Task: estimate the HSE06 result for rhombohedral Ir4Ru in #166.
Answer: average DOS within approximately ±0.2 eV of the Fermi level 0.670 states/eV per atom

Task: estimate the HISS result for tetragonal Ta5V in #123 (+3% uniaxial strain along [110]).
Answer: computed band gap Eg 0.0 eV

Q: What does optB88-vdW give for IrPdCuGa in F-43m (at 10 GPa)?
A: The average DOS within approximately ±0.2 eV of the Fermi level is 0.348 states/eV per atom and the mean carrier speed at the Fermi energy is 5.702 10⁵ m/s.

Q: What does r2SCAN give for cubic CoLa3Sn in #221 (-1.6% biaxial strain in the (111) plane)?
A: The lowest zone-center optical phonon frequency (negative if imaginary) is 60.58 1/cm.

Task: estimate the r2SCAN+D3(BJ) result for tetragonal B2NP in #115 (remark: doubtful: it includes the strain energy of another functional's geometry).
Answer: ΔHf -0.4 eV/atom

Task: estimate the PBEsol result for orthorhombic AlCr2Fe in #47 (-2.4% biaxial strain in the (001) plane).
Answer: unit-cell parameter a 2.825 Å, cell length b 3.781 Å, c 4.160 Å, ρ_calc 6.983 g/cm³, ⟨dNN⟩ 2.360 Å and minimum first-shell distance around Al 2.360 Å

Q: What does HSE06 give for tetragonal GeHfLa in #129 (remark: without LO-TO splitting)?
A: The top zone-centre optical mode is 171 1/cm.

Q: What does PBEsol give for orthorhombic N2Nb2RuTi in #44?
A: The ΔHf is -0.9 eV/atom.

Task: estimate the PBEsol+D3(BJ) result for monoclinic Be2P3SbSn2 in #5.
Answer: computed band gap Eg 0.4 eV

Q: What does MACE-MPA-0 (machine-learned potential) give for Al4NSb3 in I-42m (+4.5% uniaxial strain along [110])?
A: The E_strain is 10.18 meV/atom and the axial stress under uniaxial loading (tensile positive) is 3.063 GPa.

Task: estimate the PBEsol result for rhombohedral As5Au3In2 in #160 (on the lattice of In2Au3Sb5).
Answer: lowest zone-center optical phonon frequency (negative if imaginary) 16.36 1/cm

Task: estimate the GFN1-xTB (tight binding) result for orthorhombic Al3AsInP3 in #25 (-0.75% biaxial strain in the (001) plane).
Answer: E_strain 0.673 meV/atom and average of the two in-plane principal stresses (tension taken as positive) -0.636 GPa

Task: estimate the SCAN+rVV10 result for orthorhombic FSSb in #62.
Answer: computed band gap Eg 1.7 eV

Task: estimate the PBEsol result for tetragonal Al5As4Sb in #82 (+1.6% uniaxial strain along [001]).
Answer: computed min. direct gap 1.556 eV

Task: estimate the r2SCAN result for monoclinic Ba4CaS2Se3 in #8 (remark: doubtful).
Answer: electron effective mass 0.44 mₑ

Task: estimate the LDA result for hexagonal trimanganese silicide (Mn3Si) in #194 (on the lattice of Mn3Ge).
Answer: magnetization M 1.2 Bohr magnetons per atom